Calculated properties

- Hf3TiSe8 [P-3m1], P substituting for Se (site 3 of 4), 1 in 24: HSE06+D3(BJ) calculated largest energy gap near the Fermi level 0.329 eV, calculated HOMO-LUMO gap 0.000 eV
- Zr9Mo4O3 [No. 194]: WC near-Fermi-level density of states (DOS, window half-width ≈ 0.4 eV) 0.708 states/eV per atom
- CaRhGe2 [No. 12]: hybrid DFT (HSE06) near-Fermi-level density of states (DOS, window half-width ≈ 0.4 eV) 0.402 states/eV per atom
- Y2Ni6B [No. 225], (111) slab, 17.8 Å thick layer: r2SCAN+rVV10 surface energy γ 1.6 J/m²